Simulation summary

Within LDA, LuCuGa [P63/mmc] is found to have an E$_{f}$ of -0.5 eV atom⁻¹. Within MS-PBEl, Ta2NbSi [Ama2] (remark: doubtful: it includes the strain energy of another functional's geometry) is found to have an E$_{f}$ of -0.3 eV atom⁻¹. BaGe2Si2 [P-3m1] was studied in HSE06 (remark: doubtful: it includes the strain energy of another functional's geometry), where its E$_{f}$ equals -0.1 eV atom⁻¹. Within WC, Ba$_{2}$SrS$_{3}$ (barium strontium sulfide) [P-3m1] is found to have an E$_{f}$ of -2.3 eV atom⁻¹. Within PET-OMat-S (machine-learned potential), CdHgZnSe$_{3}$ (cadmium mercury zinc selenide) [Cm] is found to have an E$_{f}$ of -0.5 eV atom⁻¹. Within vdW-DF2, Li$_{2}$Zn$_{2}$AsP [Cm] is found to have an E$_{f}$ of -0.5 eV atom⁻¹. intermetallic HfPtCu$_{2}$ [P4/mmm] was studied in RPA@r²SCAN, where its E$_{f}$ equals -0.3 eV atom⁻¹. RbP$_{3}$ (rubidium phosphide) [I4/mcm] was studied in r2SCAN, where its E$_{f}$ equals 0.0 eV atom⁻¹. Within r2SCAN, Sc$_{6}$Sn$_{2}$O (scandium tin oxide) [P-3m1] is found to have an E$_{f}$ of -1.2 eV atom⁻¹. Within TM, intermetallic TaTi$_{3}$ [I4/mmm] is found to have an E$_{f}$ of 0.1 eV atom⁻¹. Within HSE06, Ta4MoW [Cmmm] is found to have an E$_{f}$ of -0.1 eV atom⁻¹. Pd3PtTe4 [C2/m] was studied in PET-MAD-S 1.6 (machine-learned potential), where its E$_{f}$ equals -0.3 eV atom⁻¹. Within HSE06, intermetallic Ru$_{2}$Cu [I4/mmm] (remark: doubtful: it includes the strain energy of another functional's geometry) is found to have an E$_{f}$ of 0.2 eV atom⁻¹. Within HSE06, MoZr$_{2}$N (molybdenum zirconium nitride) [Immm] is found to have an E$_{f}$ of -0.7 eV atom⁻¹. Within r²SCAN+rVV10, intermetallic BaSrCu [I4mm] is found to have an E$_{f}$ of 0.1 eV atom⁻¹. Mo$_{2}$RhS$_{2}$Se$_{4}$ [P3m1] was studied in r²SCAN+rVV10, where its E$_{f}$ equals -0.5 eV atom⁻¹. CrAs2 [Pnnm] was studied in PBEsol (remark: not the ground state), where its E$_{f}$ equals -0.1 eV atom⁻¹. In$_{5}$P$_{2}$Sb$_{3}$ [Imm2] was studied in PBEsol+D3(BJ) (remark: doubtful: it includes the strain energy of another functional's geometry), where its E$_{f}$ equals 0.0 eV atom⁻¹. Within optB86b-vdW, TaIn3 [I4/mmm] is found to have an E$_{f}$ of 0.2 eV atom⁻¹. Within HSE06, Pb$_{2}$Sn$_{2}$MgTe$_{5}$ (lead tin magnesium telluride) [R3m] is found to have an E$_{f}$ of -0.5 eV atom⁻¹. Within PBEsol, KRbNa2S2 [P4mm] is found to have an E$_{f}$ of -1.1 eV atom⁻¹. intermetallic CsMgZn$_{3}$Bi$_{3}$ [Pmm2] was studied in SG4, where its E$_{f}$ equals -0.1 eV atom⁻¹. TaV4CN4 [P3m1] was studied in rSCAN (remark: doubtful: it includes the strain energy of another functional's geometry), where its E$_{f}$ equals -1.1 eV atom⁻¹. Within PBEsol, intermetallic TaMo$_{5}$Rh$_{2}$ [P-4m2] is found to have an E$_{f}$ of -0.1 eV atom⁻¹.